First-principles data

At the PET-OMAD-S (machine-learned potential) level, tetragonal Ag2AlGaTe4 [I-4, #82] shows a Hill shear modulus of 16.69 GPa, an E_VRH of 44.73 GPa, a maximum phonon frequency at Γ (simulation cell) of 296.3 cm⁻¹, an AgGaTe2–AgAlTe2 mixing energy (I-42d endmembers as reference) of 0.721 meV per atom, a ν_H of 0.340 and a speed of sound (longitudinal, polycrystalline) of 3.479 km s⁻¹.

According to PET-OMat-S (machine-learned potential), GdTh2Fe9 [R3m] has a Hill shear modulus of 31.57 GPa, an E_VRH of 84.98 GPa, a maximum phonon frequency at Γ (simulation cell) of 248.3 cm⁻¹, a ThFe3–GdFe3 mixing energy (R-3m endmembers as reference) of -15.32 meV per atom, a ν_H of 0.346 and a speed of sound (longitudinal, polycrystalline) of 3.664 km s⁻¹.